Computed values

According to HSEsol, the TiSi (100) surface in Cmmm (film thickness 5.4 Å) (remark: doubtful: it includes the strain energy of another functional's geometry) has a specific surface energy of 1.93 J/m².
At the DFT (r2SCAN) level, the Sc3Co2Zn (110) surface in P4/mmm (film thickness 8.7 Å) shows a specific surface energy of 1.65 J/m².
According to PET-OMAD-S (machine-learned potential), the MgSc3In2 (10-10) surface in P-3m1 (film thickness 8.6 Å) has a specific surface energy of 1.20 J/m².
At the DFT-PBEsol level, the (100) surface of β-MoB in Cmcm (4.7 Å film) shows a specific surface energy of 4.08 J/m².
According to vdW-DF-cx, the RhBiSe (001) surface in P2_13 (film thickness 12.6 Å) (remark: doubtful: it includes the strain energy of another functional's geometry) has a specific surface energy of 1.08 J/m².
At the HSEsol level, the Co2PtNi8 (100) surface in C2/m (film thickness 18.4 Å) (remark: doubtful: it includes the strain energy of another functional's geometry) shows a specific surface energy of 2.27 J/m².
According to DFT (LDA), the LaMn6Sn4Ge2 (10-11) surface in P6/mmm (film thickness 4.1 Å) (remark: doubtful: it includes the strain energy of another functional's geometry) has a specific surface energy of 1.52 J/m².
According to hybrid DFT (HSE06), the BaPdAg2 (11-20) surface in R-3m (film thickness 9.3 Å) (remark: doubtful: it includes the strain energy of another functional's geometry) has a specific surface energy of 0.67 J/m².